Formula; Space group; Case; Method; Remark; Result
Hf4SnSe9Te; Cm; isolated sheet, 1 layer thick; optPBE-vdW; doubtful: it includes the strain energy of another functional's geometry; heat of formation -1.0 eV/atom
Fr4RbBr5; Immm; (100) surface, 7.7 Å film; r²SCAN; -; ionisation energy 5.4 eV
Pd3PtP2Te6; P-3m1; -; HSE06; -; theoretical bandgap 0.0 eV
Ti2Co3Ni4Al5; P4mm; -; vdW-DF-cx; -; average DOS within approximately ±0.4 eV of the Fermi level 0.699 states/eV per atom
K2SbBr5; C2; (001) face, thickness t = 15.7 Å; PET-OMAD-S (machine-learned potential); -; E_surf 0.1 J/m2
Ag4Al5; P-1; (100) face, thickness t = 12.1 Å; HSE12; doubtful; average DOS within approximately ±0.2 eV of the Fermi level 0.292 states/eV per atom
LaGaSe2; Pm; -; GGA-PBEsol; -; "VRH shear modulus G 39.64 GPa; VRH-averaged elastic modulus E 99.06 GPa; Poisson's ratio (Hill) 0.249"
HfPt3Se6Te2; P3m1; neutral point defect Pt_Te (site 1 of 2), supercell size: 36 atoms, reference: pure elements; r²SCAN+D3(BJ); -; ΔEf 1.6 eV